Calculated properties

* ZrNBr [Pmmn], -1.6% biaxial strain in the (001) plane: r²SCAN+D3(BJ) m_h* (harmonic average over directions) 0.817 mₑ, strain energy per atom 7.374 meV per atom, average in-plane stress (tensile positive) -3.393 GPa
* SnSi4Ge5 [#8], +1.6% uniaxial strain parallel to [001]: PBE+rVV10L (remark: doubtful: the gap is so narrow that the bands may be inverted) m_h* (harmonic average over directions) 0.108 mₑ
* K3InCl6 [#225], at a pressure of 3 GPa: LAK (remark: doubtful) m_h* (harmonic average over directions) 1.812 mₑ
* Pb3ZrTi2O9 [Pmm2], +2% biaxial strain in the (100) plane: PBEsol (remark: doubtful) m_h* (harmonic average over directions) 0.517 mₑ